DFT results

Fe$_2$Pt$_3$ intermetallic (Fdd2, #43), (100) surface, 6.9 Å thick film
functional: hybrid DFT (HSE06)
magnetic moment: 1.57 μB/atom

TaFe$_4$Al$_3$ intermetallic (P4/mmm, #123)
functional: DFT (PBEsol)
magnetic moment: 0.16 μB/atom